Computed values

[ωB97M-V//r2SCAN+rVV10] methylated amorphous SiO2 (a model of SiOCH), with 2.8 Si-CH3 and 1.4 OH per nm², reaction O-H* + Ru(cymene)(chd) → O-Ru(chd)(cymene·H)* (Ru(cymene)(chd) = (1,3-cyclohexadiene)(p-cymene)ruthenium) at a full inhibitor layer of bis(dimethylamino)dimethylsilane (bound by SiMe2(NMe2)2 + H* → SiC4H12N* + C2H7N; 0.7 per nm²), 1.45 nm² cell (remark: not checked against measurements; an unconfirmed saddle; one patch of a glass that a learned potential made; the slab may have a lower form): ΔE_TS (vs. separated reactants) = 1.25 eV, E_TS − E_IS, with the adsorbed state as initial state (IS) = 2.23 eV, change in transition-state energy on inhibition, inhibited minus uninhibited, most favourable site on each surface = 0.21 eV
[optB88-vdW//r2SCAN+rVV10] bare W(110) surface, reaction HfCp2Me2 → Hf(C5H5)2Me* + Me* (HfCp2Me2 = bis(cyclopentadienyl)dimethylhafnium) at a full inhibitor layer of ethanol (bound by EtOH → C2H5O* + ½ H2; 6.7 per nm²), less one molecule per cell,, in-plane cell area 1.48 nm² (remark: not checked against measurements; an unconfirmed saddle; the reference layer relaxed to a lower form): ΔE_TS (vs. separated reactants) = 1.65 eV, E_TS − E_IS, with the adsorbed state as initial state (IS) = 2.46 eV, change in transition-state energy on inhibition, inhibited minus uninhibited, most favourable site on each surface = 3.21 eV
[optB88-vdW//r2SCAN+rVV10] a-Al2O3 slab with 7.2 surface OH per nm², reaction O-[C3H9Si]* + HfCl4 → O-HfCl3* + [C3H9Si]Cl at a full inhibitor layer of (dimethylamino)trimethylsilane (bound by SiMe3(NMe2) + H* → SiC3H9* + C2H7N; 2.7 per nm²), in-plane cell area 1.11 nm² (remark: not checked against measurements; one patch of a glass that a learned potential made; the slab has a lower form): ΔE_TS (vs. separated reactants) = 0.34 eV, E_TS − E_IS, with the adsorbed state as initial state (IS) = 1.14 eV, energy of the adsorbed products relative to the separated reactants = -0.52 eV, overall energy change of reaction from isolated reactants to isolated products = -0.62 eV
[optB88-vdW//r2SCAN+rVV10] bare Ru(0001), reaction Ru(chd)(CO)3 → C9H7O3Ru* + H* (by C-H scission; Ru(chd)(CO)3 = tricarbonyl(1,3-cyclohexadiene)ruthenium) at a full inhibitor layer of acetic acid (bound by AcOH → C2H3O2* + ½ H2; 7.6 per nm²), less one molecule per cell,, 1.57 nm² cell (remark: not checked against measurements): ΔE_TS (vs. separated reactants) = 1.25 eV, E_TS − E_IS, with the adsorbed state as initial state (IS) = 1.88 eV, change in transition-state energy on inhibition, inhibited minus uninhibited, most favourable site on each surface = 3.39 eV